Simulation summary

We ran DFT (PBEsol) on a (001)-oriented monoclinic Ni3Cu4 surface [#12] (5.2 Å thick film) and found that its average DOS within approximately ±0.2 eV of the Fermi level is 1.183 states/eV per atom, its spin polarization near E_F is -42.40 % and its highest spin magnetic moment among all atomic sites is 0.402 Bohr magnetons.

We ran HSEsol on tetragonal Nb5Mo4 [#139] and found that its average DOS within approximately ±0.2 eV of the Fermi level is 0.593 states/eV per atom.

When the (100) surface of CaMnIrGe2 [I-4m2] (8.0 Å film) is calculated with HSE06 hybrid DFT, the average DOS within approximately ±0.2 eV of the Fermi level is 0.346 states/eV per atom, the spin polarization near E_F is 23.90 % and the highest spin magnetic moment among all atomic sites is 4.031 Bohr magnetons.

When a (100)-oriented tetragonal SrPdAl3 surface [#107] (10.8 Å thick film) is calculated with r2SCAN meta-GGA (remark: doubtful), the average DOS within approximately ±0.2 eV of the Fermi level is 0.518 states/eV per atom.

We ran HSE12s on orthorhombic Mo2Si3C5 [#44] and found that its average DOS within approximately ±0.2 eV of the Fermi level is 0.178 states/eV per atom.

When a (0001)-oriented trigonal Mg6IrPd2 surface [#164] (8.5 Å thick film) is calculated with DFT (PBEsol) (remark: doubtful), the average DOS within approximately ±0.2 eV of the Fermi level is 0.416 states/eV per atom.

We ran mBEEF on the (110) surface of TiVC [I41md] (4.3 Å film) and found that its average DOS within approximately ±0.2 eV of the Fermi level is 0.625 states/eV per atom.

We ran DFT (PBEsol) on the (100) surface of YTiGe [I4/mmm] (4.0 Å film) and found that its average DOS within approximately ±0.2 eV of the Fermi level is 1.108 states/eV per atom, its spin polarization near E_F is 5.14 % and its highest spin magnetic moment among all atomic sites is 0.840 Bohr magnetons.

We ran HSE06 hybrid DFT on a (100)-oriented orthorhombic BaSrGe3 surface [#63] (9.7 Å thick film) and found that its average DOS within approximately ±0.2 eV of the Fermi level is 0.386 states/eV per atom.

We ran HSE06 hybrid DFT on a (110)-oriented cubic HfIrCuAl surface [#216] (6.6 Å thick film) (remark: doubtful) and found that its average DOS within approximately ±0.2 eV of the Fermi level is 0.402 states/eV per atom.

When a (110)-oriented orthorhombic MoNiP surface [#62] (9.2 Å thick film) is calculated with r2SCAN meta-GGA, the average DOS within approximately ±0.2 eV of the Fermi level is 0.700 states/eV per atom.

We ran DFT (PBEsol) on the (100) surface of BaPt2Zn4 [P42/mnm] (11.8 Å film) and found that its average DOS within approximately ±0.2 eV of the Fermi level is 0.351 states/eV per atom.

When a (10-11)-oriented rhombohedral Mg4Au2In surface [#166] (11.9 Å thick film) is calculated with HSE06 hybrid DFT, the average DOS within approximately ±0.2 eV of the Fermi level is 0.381 states/eV per atom.

When the (010) surface of Au5Cu [Amm2] (7.1 Å film) is calculated with HSE06 hybrid DFT, the average DOS within approximately ±0.2 eV of the Fermi level is 0.221 states/eV per atom.

We ran DFT-LDA on the (010) surface of Sc3AsTe [P21/m] (5.9 Å film) and found that its average DOS within approximately ±0.2 eV of the Fermi level is 1.187 states/eV per atom.

When the (101) surface of Zr4NiGa [P4/mcc] (8.2 Å film) is calculated with HSE06 hybrid DFT, the average DOS within approximately ±0.2 eV of the Fermi level is 0.724 states/eV per atom.

When the (100) surface of Y2PdGe2 [P4/mbm] (13.5 Å film) is calculated with HSE06 hybrid DFT, the average DOS within approximately ±0.2 eV of the Fermi level is 0.453 states/eV per atom.

We ran optB88-vdW on a (11-20)-oriented hexagonal GaAl5 surface [#187] (8.5 Å thick film) (remark: doubtful) and found that its average DOS within approximately ±0.2 eV of the Fermi level is 0.363 states/eV per atom.

When a (110)-oriented tetragonal Hf5Ru4In surface [#123] (4.5 Å thick film) is calculated with r2SCAN meta-GGA (remark: doubtful), the average DOS within approximately ±0.2 eV of the Fermi level is 0.735 states/eV per atom.

We ran DFT (PBEsol) on a (11-20)-oriented hexagonal Hf4C2AsTe surface [#187] (5.1 Å thick film) and found that its average DOS within approximately ±0.2 eV of the Fermi level is 0.629 states/eV per atom.

We ran DFT (PBEsol) on tetragonal Ti2NbSb [#123] and found that its average DOS within approximately ±0.2 eV of the Fermi level is 0.794 states/eV per atom, its average v_F is 3.159 10⁵ m/s, its Hill shear modulus is 72.84 GPa, its VRH Young's modulus is 186.2 GPa, its single-crystal elastic constant C11 is 216.1 GPa and its single-crystal elastic constant C12 is 110.6 GPa.

When hexagonal BaAg2 [#191] is calculated with r2SCAN meta-GGA, the average DOS within approximately ±0.2 eV of the Fermi level is 0.381 states/eV per atom and the average v_F is 6.127 10⁵ m/s.

We ran vdW-DF-cx on the (001) surface of PdCu2 [I4/mmm] (4.5 Å film) and found that its average DOS within approximately ±0.2 eV of the Fermi level is 0.396 states/eV per atom.

We ran HISS on tetragonal TaB2 [#141] and found that its average DOS within approximately ±0.2 eV of the Fermi level is 0.262 states/eV per atom.

We ran HSE12s on the (100) surface of W7Mo5 [C2/m] (6.7 Å film) and found that its average DOS within approximately ±0.2 eV of the Fermi level is 0.637 states/eV per atom.

When a (010)-oriented monoclinic CuNi3Sn2Sb surface [#8] (9.9 Å thick film) is calculated with HSE06 hybrid DFT, the average DOS within approximately ±0.2 eV of the Fermi level is 0.407 states/eV per atom.

We ran DFT-LDA on CaRh2Ge2 [I4/mmm] and found that its average DOS within approximately ±0.2 eV of the Fermi level is 0.323 states/eV per atom.

We ran DFT (PBEsol) on the (010) surface of V2TiO5 [Cmcm] (9.6 Å film) and found that its average DOS within approximately ±0.2 eV of the Fermi level is 0.635 states/eV per atom, its spin polarization near E_F is 99.14 % and its highest spin magnetic moment among all atomic sites is 1.487 Bohr magnetons.

When a (100)-oriented orthorhombic Mn2Fe2Co3 surface [#44] (6.1 Å thick film) is calculated with r2SCAN meta-GGA, the average DOS within approximately ±0.2 eV of the Fermi level is 0.865 states/eV per atom, the spin polarization near E_F is -43.52 % and the highest spin magnetic moment among all atomic sites is 3.856 Bohr magnetons.

When a (100) film of PdNiP (about 14 Å thick (on the ordered crystal's own axes), with Pt for the outermost Ni) is calculated with DFT (PBEsol), the average DOS within approximately ±0.2 eV of the Fermi level is 0.414 states/eV per atom.

When a (101)-oriented tetragonal Ta3IrRh2 surface [#123] (5.5 Å thick film) is calculated with DFT (PBEsol), the average DOS within approximately ±0.2 eV of the Fermi level is 1.035 states/eV per atom.

We ran optB88-vdW on a (100)-oriented tetragonal CaRhGa3 surface [#107] (6.3 Å thick film) and found that its average DOS within approximately ±0.2 eV of the Fermi level is 0.646 states/eV per atom.